Calculated properties

We ran r2SCAN+rVV10 on a zero-bias junction of FE Hf0.5Zr0.5O2(001) (Pca2_1) with N-terminated NbN(111) on both sides (8 cation planes thick, ordered alloy, rock-salt NbN strained to fit the film, abrupt single-domain model, polarization counted from cubic fluorite, at the interface that the polarization points toward) (remark: not checked against measurements; an electrode reconstructed; the film reconstructed here) and found that its number of contacts per unit area between film O and electrode Nb atoms is 2.5 per nm², its closest O(film)···Nb(electrode) contact is 2.14 Å, its average O(film)–Nb(electrode) contact distance is 2.15 Å, its number of contacts per unit area between film Hf and electrode N atoms is 7.6 per nm², its closest Hf(film)···N(electrode) contact is 2.21 Å and its average Hf(film)–N(electrode) contact distance is 2.56 Å.